trigonal Nb6V3O11 (P-3m1, No. 164) by PBEsol, on the structure from r2SCAN+U → clamped-ion dielectric permittivity within GGA-PBEsol 20.83
monoclinic FeScF5 (C2/c, No. 15) by PBEsol, on the structure from r2SCAN+U → clamped-ion dielectric permittivity within GGA-PBEsol 2.77